DFT results

| Compound | Symmetry | Theory | Absorptive part of the interband relative permittivity at 0.5 eV | Absorptive part of the interband relative permittivity at 0.75 eV | Absorptive part of the interband relative permittivity at 1 eV | Absorptive part of the interband relative permittivity at 1.25 eV | Absorptive part of the interband relative permittivity at 1.5 eV | Absorptive part of the interband relative permittivity at 2 eV |
|---|---|---|---|---|---|---|---|---|
| Th2Fe17 | R-3m | r²SCAN | 84 | 59 | 39 | 30 | 25 | 24 |